Calculated properties

crystal, symmetry, method, result
SrLaPd2, "P21/m, No. 11", r2SCAN, interband ε2 (3 eV) 12; interband ε2 (5 eV) 5.3
Y3RuRh2, "Cmmm, No. 65", r2SCAN, interband ε2 (3 eV) 9.1; interband ε2 (5 eV) 9.4
YRhIr2B2, "Cmmm, No. 65", r2SCAN, interband ε2 (0.5 eV) 52; interband ε2 (0.75 eV) 39; interband ε2 (1 eV) 21; interband ε2 (1.25 eV) 19; interband ε2 (1.5 eV) 20; interband ε2 (2 eV) 20
YMg2Au, F-43m, r2SCAN, interband ε2 (3 eV) 18; interband ε2 (5 eV) 6.3
MoCrNi2, I4/mmm, r2SCAN, interband ε2 (3 eV) 26; interband ε2 (5 eV) 9.3
CaLaTe2, "P63/mmc, No. 194", r²SCAN+rVV10, interband ε2 (0.5 eV) 0.13; interband ε2 (0.75 eV) 7.0; interband ε2 (1 eV) 16; interband ε2 (1.25 eV) 6.3; interband ε2 (1.5 eV) 9.6; interband ε2 (2 eV) 1.8
Ag7ZnGa2Sn2, "Cmmm, No. 65", r2SCAN, interband ε2 (3 eV) 7.3; interband ε2 (5 eV) 4.0
Tl2Sn2Se3, C2/m, r²SCAN+rVV10, interband ε2 (3 eV) 20; interband ε2 (5 eV) 6.0
SrNi4SbAs2, P4/mmm, r2SCAN, interband ε2 (3 eV) 5.2; interband ε2 (5 eV) 6.8
BaCu8As4, "I4/m, No. 87", r2SCAN, interband ε2 (3 eV) 14; interband ε2 (5 eV) 7.2
Sc3Ru2Cu, "P4/mmm, No. 123", r2SCAN, interband ε2 (3 eV) 11; interband ε2 (5 eV) 11
Hf6PdCu, I4/mmm, r2SCAN, interband ε2 (0.5 eV) 90; interband ε2 (0.75 eV) 55; interband ε2 (1 eV) 36; interband ε2 (1.25 eV) 35; interband ε2 (1.5 eV) 37; interband ε2 (2 eV) 25
Y3NiRh, "P21/m, No. 11", r2SCAN, interband ε2 (0.5 eV) 58; interband ε2 (0.75 eV) 41; interband ε2 (1 eV) 34; interband ε2 (1.25 eV) 27; interband ε2 (1.5 eV) 24; interband ε2 (2 eV) 19
La2RhIr3, R-3m, r2SCAN, interband ε2 (3 eV) 15; interband ε2 (5 eV) 10
Ti2Mn2Ir2GaGe, P-4m2, r2SCAN, interband ε2 (3 eV) 23; interband ε2 (5 eV) 14
BaSrCu4Si2, P-6m2, r2SCAN, interband ε2 (0.5 eV) 14; interband ε2 (0.75 eV) 17; interband ε2 (1 eV) 28; interband ε2 (1.25 eV) 21; interband ε2 (1.5 eV) 14; interband ε2 (2 eV) 11
Ba2NiRuO6, "Fm-3m, No. 225", r²SCAN+U, interband ε2 (3 eV) 5.1; interband ε2 (5 eV) 3.1
ThCr2Si2-type SmNi2As2, -, r2SCAN, interband ε2 (3 eV) 10; interband ε2 (5 eV) 8.5
Sc2CoAl8, P4/mmm, r2SCAN, interband ε2 (3 eV) 18; interband ε2 (5 eV) 12
Ca2Pd5Au2In, "P4/mbm, No. 127", r2SCAN, interband ε2 (0.5 eV) 80; interband ε2 (0.75 eV) 42; interband ε2 (1 eV) 28; interband ε2 (1.25 eV) 21; interband ε2 (1.5 eV) 18; interband ε2 (2 eV) 15
Mg5In5Ga2, "C2/m, No. 12", r2SCAN, interband ε2 (0.5 eV) 206; interband ε2 (0.75 eV) 117; interband ε2 (1 eV) 73; interband ε2 (1.25 eV) 54; interband ε2 (1.5 eV) 39; interband ε2 (2 eV) 19
ScHf2Ni2, "P4/mbm, No. 127", r2SCAN, interband ε2 (0.5 eV) 74; interband ε2 (0.75 eV) 51; interband ε2 (1 eV) 49; interband ε2 (1.25 eV) 47; interband ε2 (1.5 eV) 30; interband ε2 (2 eV) 17
WPt9Zn2, "P4/mmm, No. 123", r2SCAN, interband ε2 (0.5 eV) 57; interband ε2 (0.75 eV) 59; interband ε2 (1 eV) 50; interband ε2 (1.25 eV) 40; interband ε2 (1.5 eV) 44; interband ε2 (2 eV) 45
BaPd2As2, "I4/mmm, No. 139", r2SCAN, interband ε2 (0.5 eV) 30; interband ε2 (0.75 eV) 24; interband ε2 (1 eV) 16; interband ε2 (1.25 eV) 13; interband ε2 (1.5 eV) 13; interband ε2 (2 eV) 9.9
CaAl5, "P6/mmm, No. 191", r2SCAN, interband ε2 (0.5 eV) 103; interband ε2 (0.75 eV) 92; interband ε2 (1 eV) 44; interband ε2 (1.25 eV) 31; interband ε2 (1.5 eV) 32; interband ε2 (2 eV) 25
Mg3Rh2Ga, "Fd-3m, No. 227", r2SCAN, interband ε2 (0.5 eV) 82; interband ε2 (0.75 eV) 57; interband ε2 (1 eV) 33; interband ε2 (1.25 eV) 35; interband ε2 (1.5 eV) 28; interband ε2 (2 eV) 19
YOsGeSi, "P21/m, No. 11", r2SCAN, interband ε2 (0.5 eV) 23; interband ε2 (0.75 eV) 15; interband ε2 (1 eV) 17; interband ε2 (1.25 eV) 14; interband ε2 (1.5 eV) 13; interband ε2 (2 eV) 13
BaLa2Pt9, "R-3m, No. 166", r2SCAN, interband ε2 (0.5 eV) 65; interband ε2 (0.75 eV) 42; interband ε2 (1 eV) 32; interband ε2 (1.25 eV) 30; interband ε2 (1.5 eV) 35; interband ε2 (2 eV) 24
Ho5Ni2Sb, "I4/mcm, No. 140", r2SCAN, interband ε2 (0.5 eV) 69; interband ε2 (0.75 eV) 49; interband ε2 (1 eV) 34; interband ε2 (1.25 eV) 27; interband ε2 (1.5 eV) 23; interband ε2 (2 eV) 17
BaAu2Zn, "R-3m, No. 166", r2SCAN, interband ε2 (0.5 eV) 32; interband ε2 (0.75 eV) 35; interband ε2 (1 eV) 28; interband ε2 (1.25 eV) 21; interband ε2 (1.5 eV) 13; interband ε2 (2 eV) 11
Y2Ni3PtGa2, "P3m1, No. 156", r2SCAN, interband ε2 (0.5 eV) 91; interband ε2 (0.75 eV) 39; interband ε2 (1 eV) 19; interband ε2 (1.25 eV) 17; interband ε2 (1.5 eV) 17; interband ε2 (2 eV) 13
MoNi2Pd, "P4/mmm, No. 123", r2SCAN, interband ε2 (3 eV) 20; interband ε2 (5 eV) 7.2